{"compound": "indium monosulfide", "space_group": "C2/m", "method": "HSE06", "calculated least direct gap [eV]": 2.29, "calculated band gap with spin-orbit coupling [eV]": 1.77, "experiment": "InS (orthorhombic, Pnnm): band gap = 1.9 eV; InS (β, orthorhombic): smallest direct gap = 2.58 eV"}
{"compound": "Li2CrO4·2H2O", "space_group": "P212121", "method": "r²SCAN", "shear modulus [GPa]": 18.2, "Young's modulus [GPa]": 47.1, "Poisson ratio": 0.30, "density [g/cm³]": 2.20, "hydrostatic bulk modulus [GPa]": 37.8, "universal anisotropy index": 0.35, "experiment": "density = 2.15 g/cm³ (298 K)"}
{"compound": "ordered Mg0.5Cd0.5Se", "space_group": "Cm", "method": "r2SCAN+rVV10", "elastic constant (C46) [GPa]": -0.4}
{"compound": "ZnFeAs2O7", "space_group": "P21/c", "method": "r2SCAN+U", "nearest neighbours (As–O) [Å]": 1.65, "nearest neighbours (Fe–O) [Å]": 1.97, "nearest neighbours (Zn–O) [Å]": 2.03}
{"compound": "KCu2TcCl8", "space_group": "P-1", "method": "r2SCAN+rVV10", "hole mass (at 11° from [10−1]) [m_e]": 3.6, "hole mass (at 19° from a) [m_e]": 13, "hole mass (normal to the ac plane) [m_e]": 35}
{"compound": "CrPa4O10", "space_group": "P-1", "method": "r²SCAN", "states at the Fermi level per eV per atom of its element (Cr 3d)": 0.036, "states at the Fermi level per eV per atom of its element (Pa 6d)": 0.048, "states at the Fermi level per eV per atom of its element (Pa 5f)": 1.16, "states at the Fermi level per eV per atom of its element (O 2p)": 0.016}
{"compound": "Sc4Ni2InSi4", "space_group": "C2/m", "method": "r²SCAN", "plasma frequency [eV]": 2.01, "rms Fermi velocity [×10⁵ m/s]": 2.81, "resistivity times mean free path [×10⁻¹⁶ Ω m²]": 37.2, "lowest plasma frequency [eV]": 1.52, "highest plasma frequency [eV]": 2.53, "resistivity times mean free path along best axis [×10⁻¹⁶ Ω m²]": 25.3}
{"compound": "ZnBeS2", "space_group": "Pmn21", "method": "r²SCAN", "mean Bader basin volume (Zn) [Å³]": 12.6, "mean Bader basin volume (Be) [Å³]": 2.1, "mean Bader basin volume (S) [Å³]": 26.3}